{"formula": "In3PdPtTi3", "sg": "No. 174", "xc": "DFT-r2SCAN", "states at Fermi level with spin-orbit coupling [per eV per atom]": 0.39}
{"formula": "ordered Ni3Sn0.2Ge0.8", "sg": "No. 123", "xc": "DFT-r2SCAN", "states at Fermi level with spin-orbit coupling [per eV per atom]": 0.47}
{"formula": "K3P2Pt", "sg": "No. 15", "xc": "r2SCAN+rVV10", "states at Fermi level with spin-orbit coupling [per eV per atom]": 0.13, "cohesive energy with spin-orbit coupling [eV/atom]": 3.10}
{"formula": "In14SnZn", "sg": "No. 123", "xc": "DFT-r2SCAN", "states at Fermi level with spin-orbit coupling [per eV per atom]": 0.44}
{"formula": "Ag4AuAl", "sg": "Cmmm", "xc": "DFT-r2SCAN", "states at Fermi level with spin-orbit coupling [per eV per atom]": 0.27}
{"formula": "AuHg2Na8", "sg": "No. 12", "xc": "DFT-r2SCAN", "states at Fermi level with spin-orbit coupling [per eV per atom]": 0.36}
{"formula": "Sr3LaBiCu2HgO10", "sg": "P1", "xc": "r2SCAN+U", "states at Fermi level with spin-orbit coupling [per eV per atom]": 0.10}
{"formula": "Pd4PtSr", "sg": "No. 65", "xc": "DFT-r2SCAN", "states at Fermi level with spin-orbit coupling [per eV per atom]": 0.86}